Compound	Case	Functional	Result
GeCl<sub>4</sub> in the solid state	molecular crystal, space group P21/c, 4 formula units per primitive cell	rev-vdW-DF2	density ρ 2.458 g cm⁻³; length of the unique-axis lattice vector 6.402 Å; lowest zone-centre optical phonon wavenumber 32 cm^-1
solid Sc(C8H16B)(C5HMe4)2 (C8H16B has SMILES [BH2-]1C2CCCC1CCC2, C5HMe4 has SMILES Cc1c(C)c(C)[cH-]c1C)	molecular crystal, space group P-1, 4 formula units per primitive cell, an ordered model of a disordered crystal	rev-vdW-DF2	density ρ 1.164 g cm⁻³